Q: What does r2SCAN+rVV10 give for P-6m2 GaSe(0001) on P63mc ZnS(10-10) [4H polytype], fit 3?
A: The W_sep is 0.272 J m-2, the shortest interatomic distance across the interface is 2.77 Å and the interface dipole potential is -0.657 eV.

Task: estimate the r2SCAN+rVV10 with HSE06 band edges result for C2/m Al2O3(100) on F-43m GaAs(100).
Answer: valence band offset (film relative to the substrate) -4.01 eV and conduction band offset (film relative to the substrate) 1.33 eV
Experimentally, the interface of GaAs with Al2O3 has a valence band offset of 3.67 eV (GaAs's edge is the higher, film, HR-XPS core-level) and a conduction band offset of 2.09 eV (Al2O3's edge is the higher, (100) face, ALD film on S-passivated n-GaAs, XPS and energy loss).

Q: What does r²SCAN give for La on amorphous HfO2 (remark: a learned potential made the glass; this method failed a lab check: effective work function on HfO₂)?
A: The effective metal work function is 3.22 eV.

Q: What does r2SCAN+rVV10 give for Fm-3m Al(100) on P4/nmm PrOCl(001)?
A: The shortest interatomic distance across the interface is 3.20 Å and the interface dipole potential is 0.323 eV.

Task: estimate the r2SCAN+rVV10 with HSE06 band edges result for Sm(0001) [P6_3/mmc]/LaAsTe(101) [Pnma] (remark: this method failed a lab check: a barrier's change between two metals on one substrate; 4f levels left out).
Answer: Schottky barrier to the conduction band 0.0573 eV and Schottky barrier to the valence band 0.398 eV

Q: What does r2SCAN+rVV10 with HSE06 band edges give for Fm-3m CaF2(111) on R-3m CdCl2(0001), fit 2?
A: The valence band offset (film relative to the substrate) is -0.802 eV and the conduction band offset (film relative to the substrate) is 3.83 eV.

Task: estimate the HSE06+SOC result for the In0.5Al0.1875Ga0.3125As/GaAsSb (Sb content 50%) interface on InP(001).
Answer: conduction band offset (second layer relative to the first layer) 0.279 eV, valence band offset (first layer relative to the second layer) -0.468 eV, calculated band gap E_g of the first layer 0.931 eV and calculated band gap E_g of the second layer 0.741 eV

Q: What does r²SCAN give for TiAl on AlP(001)?
A: The specific interfacial energy is 0.587 J m-2.